Crystal & Space group & System & Method & Mean initial-state EB(Pt 4f7/2) [eV] & Largest initial-state Pt 4f7/2 core-level shift between any two sites [eV] \\
\hline
Pt₂In₃ & P-3m1, No. 164 & element: Pt & r²SCAN, initial state alone & 71.15 & 0.00 \\